The reaction O-ZrCl(OH)2* + H2O → O-Zr(OH)3* + HCl (co-reactant's ligand exchange; following O-H* + ZrCl4 → O-ZrCl3* + HCl and then O-ZrCl3* + H2O → O-ZrCl2(OH)* + HCl and then O-ZrCl2(OH)* + H2O → O-ZrCl(OH)2* + HCl; the grafted Zr is bonded to one O and one OH of the surface) on (101) face of α-cristobalite (SiO₂) bearing 4.9 single silanols (≡Si–OH) per square nanometre (lateral cell size 1.63 nm²) was studied in r2SCAN+rVV10, where its slab HOMO energy vs. vacuum before reaction equals -8.04 eV, its slab ε_LUMO referenced to the vacuum level (before reaction) equals -2.32 eV, its vacuum-referenced highest occupied level of the reacted slab once any volatile product has desorbed equals -7.67 eV and its lowest unoccupied eigenvalue of the final-state slab (E_vac = 0, any gas-phase product removed) equals -1.26 eV.